Computed values

ωB97X-D3(BJ) predicts that gaseous Rh(CH3CH2O)(C2H4)2 has a μ of 1.85 D.
GGA-PBEsol gives the band of the Mo-O stretch of O bonded to Mo (one mode per cell) at the reacting site after the step O-MoOCl3* + H2O → O-MoOCl2(OH)* + HCl (earlier: MoOCl4 binds at O-H and loses Cl as HCl) on (101)-oriented alpha-cristobalite SiO2 with 4.9 Q3 Si-OH surface sites per nm² (1.6 nm² cell) (remark: not checked against measurements; the product may have lower forms) an integrated IR absorption intensity per cell, polarised along the surface normal of 39 km/mol.
r²SCAN gives Cr solute atom at the [1-10]-axis Σ11 symmetric tilt CSL boundary on the (113) plane of fcc Cu (one solute atom per 0.85 nm²) (remark: not checked against measurements) a surface segregation energy from a substitutional site in bulk Cu, solute at its most stable site on either fracture surface (negative if bound) of -0.15 eV.
r²SCAN on HSE06 geometries gives the N-H pair (N_{O}–H_{i}) in ferroelectric orthorhombic HfO2 (charge +1, spin 1/2, on the O site with 3 Hf at a mean 2.10 Å, about C1 symmetry, nucleus: N with 1 H at 1.02 Å and 3 Hf at 2.13 to 2.49 Å, part of the defect and with the most spin) (remark: this charge is never the stable one; the electron may be partly the host's own) a spin density integrated over the atom's Voronoi cell of 0.598 electrons.
r²SCAN+rVV10 predicts that the band of the wag of PH2 bonded to Si (one mode per cell) at the reacting site after the step PH3(g) → PH2* + H* (at the two atoms of one dimer (bare Si and bare Si)) on clean Si0.25Ge0.75(001)-2×1 (2.5 nm² cell) (remark: the product may have lower forms) has a harmonic wavenumber of 635 1/cm.
r²SCAN on HSE06 geometries gives the C-F pair (C_{O}–F_{O}) in monoclinic ZrO2 (charge 0, spin 1/2, on the O site with 4 Zr at a mean 2.21 Å and the O site with 3 Zr at a mean 2.09 Å, about C1 symmetry, nucleus: Zr with 5 O at 2.03 to 2.30 Å, 1 C at 2.20 Å and 1 F at 2.35 Å, 2.2 Å from the atom with the most spin) (remark: this charge is never the stable one; the sign means little, as η is near 1) a ⁹¹Zr quadrupole coupling constant CQ of -40.4 MHz.
r²SCAN ΔSCF predicts that an O atom (of a hydroxyl; neighbours Ga at 1.89 Å (which has 4 O), Ga at 2.15 Å (5 O); H at 0.999 Å; 1.0 Å from the defect) at interstitial H (charge +1; as a hydroxyl; nearest metals Ga at 2.4 Å, Zn at 2.6 Å, Zn at 2.6 Å, Ga at 2.6 Å and Zn at 2.7 Å) in amorphous oxide of Ga and Zn in the atomic ratio 1:1 (remark: a learned potential made the glass; without the cell's charged background, about 0.2 eV higher per unit of positive charge) has an O 1s XPS binding energy shift vs. the mean over O atoms in the defect-free film of 1.27 eV.
DD-PBE0 on HSE06 geometries gives Ag on the Hf site (Ag_{Hf}) in ordered Hf0.5Zr0.5O2 (Pc, monoclinic) (polar orthorhombic phase, Hf and Zr in alternate (001) planes, charge +1, spin 1, about C1 symmetry, nucleus: O with 2 Hf at 2.09 to 2.13 Å, 1 O at 2.19 Å and 1 Zr at 2.20 Å, 6.3 Å from the atom with the most spin) (remark: a lower, rearranged state exists) a ¹⁷O isotropic hyperfine coupling constant of -25.7 MHz, a uniaxial hyperfine constant b of the oxygen-17 nucleus (A∥ = a + 2b) of -29.1 MHz, an e²qQ/h for ¹⁷O of -4.94 MHz and a spin density integrated over the atom's Voronoi cell of 0.357 electrons.
RPBE//rev-vdW-DF2 gives the reaction H2O* + Cl* → HCl* + OH* on Ru(0001) precovered with 5.9 Cl per nm² (1.02 nm² cell) (remark: the clean surface's value is doubtful) a transition-state energy relative to that on the clean surface, both referenced to the gas phase of 0.25 eV.
ωB97M-V on a saddle from the learned potential OrbMol-v2 predicts that the gas-phase proton-transfer reaction RhH(CO)4 + HBr → RhBr(CO)4 + H2 (remark: not checked against measurements; DFT didn't confirm this saddle) has an Eel(TS) − ΣE_el(isolated reactants) for the singlet path of 122.4 kJ/mol.
RPBE//r²SCAN+rVV10 predicts that the etch reaction PbF2(s) + H2(g) → PbHF(g) + HF(g) of bulk PbF2 (Fm-3m) (remark: only r2SCAN+rVV10 has a lab check's verdict) has an energy of the overall reaction per atom removed of 2.59 eV.
HSE06 ΔSCF predicts that a Hf atom (bonded to 5 O at 2.02 to 2.18 Å; 2.1 Å from the defect's centre; 2.5 Å into the amorphous HfO2 from the interface) at an O vacancy (charge 0; 2.7 Å into the amorphous HfO2 from the interface) in a stack of HfO2/Si(001) (remark: atoms' shifts narrowly missed their lab check; one small model of the interface; the frozen core made Hf's shifts 21% too large in test molecules) has a XPS binding-energy shift of Hf 4f from the same atom's defect-free value of -0.51 eV.
r²SCAN predicts that a Ga atom (bonded to 5 O; 3.43 Å from the defect) at interstitial H (charge +1; as a hydroxyl; nearest metals Ga at 2.2 Å, Ga at 2.4 Å, Ga at 2.6 Å, Ga at 3.1 Å and Zn at 3.3 Å) in amorphous oxide of Ga and Zn in the atomic ratio 2:1 (remark: such values missed their lab check; a learned potential made the glass) has a nuclear quadrupole coupling constant C_Q of ⁷¹Ga of -8.6 MHz and a η (EFG) of 0.37.
HSE predicts that the Al-Mo pair (Al_{In}–Mo_{In}) in bixbyite In2O3 (charge +2, spin 1/2, on the In site with 6 O at a mean 2.18 Å and the In site with 6 O at a mean 2.19 Å, about C1 symmetry, nucleus: O with 1 Mo at 1.94 Å and 3 In at 2.23 to 2.35 Å, 1.94 Å from the atom with the most spin) has a ¹⁷O A-tensor eigenvalue of smallest magnitude of 4.47 MHz, an oxygen-17 hyperfine interaction tensor eigenvalue with the middle absolute value of 6.50 MHz, a largest-magnitude principal value of the ¹⁷O hyperfine tensor of -19.3 MHz and an A_iso^core(¹⁷O) of 4.50 MHz.
HSE06 on r²SCAN geometries predicts that a Zn atom (with a share of the trapped electrons; neighbours O at 2.07, 2.18, 2.26 and 2.38 Å; nearest metal In at 2.68 Å; 5.28 Å from the defect) at interstitial H (charge -1; as a hydroxyl; nearest metals In at 2.3 Å, Zn at 2.3 Å, Zn at 2.6 Å, In at 2.7 Å and In at 2.8 Å) in amorphous In-Ga-Zn-O (In:Ga:Zn = 3:1:1) (remark: such values missed their lab check; a learned potential made the glass; it may ionize in a larger cell; metals trap two of the electrons, and in HSE06 such forms are almost never as stable as charge +1) has a nuclear quadrupole coupling constant C_Q of ⁶⁷Zn of -14.4 MHz and a η (EFG) of 0.70.
DD-r²SCAN gives Ag on the Ga site (Ag_{Ga}) in CuAu-I ordered In0.5Ga0.5As (an ordered alloy, in its lowest form at each charge) (remark: not checked against measurements) a relaxation volume (charge state -2, electron reservoir at the VBM) of 7.6 Å³, a relaxation volume of the defect with charge -2, electron chemical potential at the CBM of -24.3 Å³, a ∂E^f/∂ε_biax, (001) plane, tensile ε > 0, q = -2, EF = VBM of 17 meV/% and a dE_f/dε under uniaxial stress ∥ [100] (tetragonal setting, tensile ε > 0, charge state -2, EF = E_VBM) of 9 meV/%.
r²SCAN+rVV10 predicts that zirconium-doped rocksalt Zn0.67Mg0.33O, dopant site fraction 2.08%, compensating cation-vacancy site fraction 2.08% (stress-free, one quasi-random Zn30Mg16ZrO48 cell) (remark: not checked against measurements) has an a-axis lattice parameter of 4.244 Å.
LC-ωPBE-D3(BJ)/SMD//B3LYP-D4 predicts that the wet-etch step in which H3PO4 in water breaks the Si-O bond of the SiO2 cluster model Si(OH)3-OSiH3 (1 further explicit water, etchant at 1 mol/L, an alternative to the lowest path found, associative path) (remark: this method missed its lab check) has an activation free energy at 25 °C (largest rise from the reactants or any earlier minimum) of 75.6 kJ/mol.
HISS predicts that the Sc-vacancy pair (Sc_{Si}–V_{Si}) in 4H-SiC (on the quasi-cubic site of Si and the quasi-cubic site of Si, net spin 2 μB at charge -1 and 3 μB at charge -2, in a metastable form at charge -2) (remark: the same atoms are lower as another defect; the spin is unsure; a lower electronic state was found; the pair isn't bound at some charges; the carrier changes its orbital on the way; one vibration describes it poorly; such barriers missed their lab check, and real ones can be far lower) has a classical electron capture barrier at charge -1 from the configuration coordinate diagram of 0.07 eV.
RPBE ΔSCF on r²SCAN+rVV10 geometries gives a Co atom (bonded to 2 C, and to 4 Co of the surface) of intact adsorbed CoCp2 on bare Co(0001) slab (coverage 1.19 per nm²) (remark: its lab check passed, but had no case like this; partly dissociated, with a bond stretched by over 18%; at best metastable, as a reacted form is lower; about the mean of a spin-split line; less sure for a transition metal in a compound) a Co 2p3/2 CLS relative to the substrate component of -0.63 eV.
r²SCAN+rVV10 gives the Au adatom on single-layer 1T-PtSe2 (unreacted with the surface) (remark: this method missed its lab check) a binding energy relative to the free atom (positive = bound) of 1.55 eV.
ωB97X-D3(BJ) gives the gas-phase oxidative addition Pt(CH2CHCH2)2 + SiH4 → PtH(CH2CHCH2)2(SiH3) an entropy of reaction at 298 K and 1 bar of -130.3 J/(mol K) and a zero-point energy correction to the reaction enthalpy of 9.5 kJ/mol.
r²SCAN ΔSCF on r²SCAN+rVV10 geometries predicts that a C atom (bonded to 3 H and C; one of 3 alike) of intact adsorbed AlEt3 on AlN(0001) surface with 3/4 of the topmost Al atoms terminated by NH2 and the remaining 1/4 by NH3 (coverage 1.00 per nm²) (remark: its lab check passed, but had no case like this; the slab has an unscreened polarization field; the slab's own field lowers the top's lines by roughly 0.55 eV against the substrate's) has a C 1s binding energy (referenced to the vacuum level of the adsorbate-free surface, calibrated to one measured line) of 288.21 eV.
transition-state theory on RPBE//r²SCAN+rVV10 gives the etch step Cl2(g) → Cl (on the site's neighbour Si) + Cl (on the site's own Si), with the surface's Si-Si parted (the first reaction of Cl2 near the Si-Si back bond of (*O)(*Si)(*SiCl)SiCl; O inserted in one of its back bonds) on (2×1) Si(100) with one chlorine atom chemisorbed on each atom of the surface dimers (1.18 nm² cell) (remark: r2SCAN+rVV10 missed its lab check on barriers; another bond may react more easily) a log10 of the forward rate per vacant site (s⁻¹) from the gas at a reactant partial pressure of 1 Torr and 25 °C of -18.1, a log10 of the forward rate per vacant site (s⁻¹) from the gas at a reactant partial pressure of 1 Torr and 250 °C of -9.2 and a log10 of the forward rate per vacant site (s⁻¹) from the gas at a reactant partial pressure of 1 Torr and 600 °C of -4.4.